formula, symmetry, system, theory, remark, surface energy [J/m²], experimental value
tetragonal PdNiSi2, P4mm, "(110) facet, thickness t = 4.6 Å", PBE, doubtful: it includes the strain energy of another functional's geometry, 0.91, -
orthorhombic TiW2, Cmmm, "(010) facet, thickness t = 6.7 Å", PBE, -, 2.69, -
Heusler ZrCo2Sn, Fm-3m, "(110) surface, 6.6 Å film", PBEsol, -, 1.77, -
FeB-type hafnium monosilicide, -, "(100) facet, thickness t = 13.7 Å", r2SCAN, -, 2.62, -
rhombohedral TaSiC2, R3m, "(11-20) facet, thickness t = 8.0 Å", r2SCAN, doubtful: it includes the strain energy of another functional's geometry, 1.99, -
tetragonal sodium lanthanum oxide, I41/amd, "(001) facet, thickness t = 8.5 Å", PBE, doubtful: the cell isn't fully relaxed, 0.52, -
B2 LuAu, -, "(110) facet, thickness t = 12.3 Å", r2SCAN, -, 1.16, -
Ti2W3, C2/m, "(100) surface, 6.4 Å film", PET-OMAD-S (machine-learned potential), -, 3.36, -
gallium phosphide, -, "(110) facet, thickness t = 5.8 Å", PET-MAD-S 1.6+D3(BJ) (machine-learned potential), -, 1.09, "surface energy 1.9 J/m² (zinc-blende, (110) face)"
orthorhombic CoMnCTe, Pmn21, "(100) facet, thickness t = 8.8 Å", r2SCAN, doubtful: it includes the strain energy of another functional's geometry, 0.36, -
cubic LiPd2Cu, Fm-3m, "(110) facet, thickness t = 8.5 Å", PBEsol, doubtful: it includes the strain energy of another functional's geometry, 1.43, -
wurtzite-derived zinc silicon nitride, -, "(100) facet, thickness t = 5.3 Å", PBE, -, 1.59, -
orthorhombic tellurium, Cmmm, "(100) facet, thickness t = 11.3 Å", PBEsol, -, 0.34, -
WMo, Imma, "(010) surface, 8.9 Å film", CHGNet 0.3.0 (machine-learned potential), -, 2.03, -
rhombohedral TiCrC2, R-3m, "(11-20) facet, thickness t = 8.8 Å", PBE, doubtful: it includes the strain energy of another functional's geometry, 2.69, -
rock-salt LaAs, Fm-3m, "(001) surface, 15.5 Å film", PBEsol, doubtful: it includes the strain energy of another functional's geometry, 0.66, -
orthorhombic RuNiGe2, Pmn21, "(100) facet, thickness t = 6.3 Å", LDA, doubtful: it includes the strain energy of another functional's geometry, 1.96, -
trigonal SnSiC2, P3m1, "(11-20) facet, thickness t = 6.7 Å", PBEsol, doubtful: it includes the strain energy of another functional's geometry, 1.85, -
TaNbP2, Pc, "(010) surface, 4.7 Å film", PBEsol, -, 2.32, -
half-Heusler YAuSn, -, "(110) facet, thickness t = 11.7 Å", PET-OMAD-S (machine-learned potential), -, 1.28, -
trigonal Ge2SiC, P3m1, "(11-20) facet, thickness t = 5.3 Å", LDA, doubtful: it includes the strain energy of another functional's geometry, 1.03, -
monoclinic Sc3InN4, C2/m, "(010) facet, thickness t = 8.0 Å", MACE-MPA-0 (machine-learned potential), -, 2.25, -
GaAlNAs, P3m1, "(11-20) surface, 5.4 Å film", r2SCAN, -, 0.45, -
IrRhNiAl3, P4mm, "(110) surface, 6.3 Å film", PBE, -, 1.72, -
MnP-type IrSi, Pnma, "(100) surface, 5.6 Å film", LDA, doubtful: it includes the strain energy of another functional's geometry, 3.16, -
monoclinic VMoGe4, P21/m, "(010) facet, thickness t = 6.9 Å", r2SCAN, doubtful: it includes the strain energy of another functional's geometry, 1.73, -
tetragonal AgO4I, I-42m, "(100) facet, thickness t = 5.2 Å", r2SCAN, doubtful: it includes the strain energy of another functional's geometry, 0.18, -
orthorhombic titanium dioxide, Pnma, "(001) facet, thickness t = 18.0 Å", PBEsol, -, 0.79, "TiO2 (rutile, P42/mnm): mean surface energy 2.2 J/m² (calorimetry)"
PtCoGeSi, P4mm, "(110) surface, 4.6 Å film", vdW-DF-C09, doubtful: it includes the strain energy of another functional's geometry, 1.32, -
orthorhombic WMo3N2, Imm2, "(100) facet, thickness t = 8.4 Å", PBEsol, doubtful: it includes the strain energy of another functional's geometry, 2.43, -
face-centered cubic ruthenium, -, "(110) facet, thickness t = 9.3 Å", PBE, doubtful: it includes the strain energy of another functional's geometry, 2.85, -
AuCuSn2, P-6m2, "(11-20) surface, 8.5 Å film", r2SCAN, doubtful: it includes the strain energy of another functional's geometry, 0.78, -